amorphous SiO2 on amorphous InGaZnO4, O vacancy (charge +2; 1.3 Å into the amorphous InGaZnO4 from the interface; nearest its centre are In at 2.1 Å, O at 2.6 Å and O at 2.8 Å) in a stack | PBEsol on HSE06 geometries (remark: atoms' shifts narrowly missed their lab check; one small model of the interface; includes a wider rearrangement of the stack; atoms move off their sites) | defect-induced initial-state In 3d CLS of a single atom at 2.1 Å from the centre of the defect: 1.05 eV | defect-induced initial-state O 1s CLS of a single atom at 2.6 Å from the centre of the defect: 0.91 eV | defect-induced initial-state O 1s CLS of a single atom at 2.8 Å from the centre of the defect: 1.26 eV | mean initial-state O 1s core-level shift (CLS) in binding energy due to the defect for 2 atoms at 2.9 Å from its centre: 0.59 eV | defect-induced initial-state O 1s binding-energy shift for one atom 3.0 Å from the defect center (3rd highest value among 3 site types at that distance): 0.16 eV | defect-induced O 1s XPS binding energy shift in the initial-state approximation for an atom located 3.0 Å from the center of the defect, ranked 2nd of the 3 types there in descending order of value: 0.43 eV
amorphous In₃GaZn₂O₈ with an amorphous HfO₂ overlayer, Sn on In's site with added H (charge +2; 4.4 Å into the amorphous In3GaZn2O8 from the interface; nearest its centre are H at 1.4 Å, Sn at 1.4 Å and O at 1.5 Å) in a stack | PBEsol on HSE06 geometries (remark: atoms' shifts narrowly missed their lab check; one small model of the interface) | defect-induced initial-state In 3d CLS of a single atom at 3.9 Å from the centre of the defect: 0.62 eV | defect-induced initial-state In 3d CLS of a single atom at 4.0 Å from the centre of the defect: 0.31 eV | defect-induced initial-state O 1s CLS of a single atom at 4.3 Å from the centre of the defect: 0.38 eV | defect-induced initial-state Ga 2p CLS of a single atom at 4.3 Å from the centre of the defect: 0.32 eV | defect-induced initial-state O 1s CLS of a single atom at 4.4 Å from the centre of the defect: 0.37 eV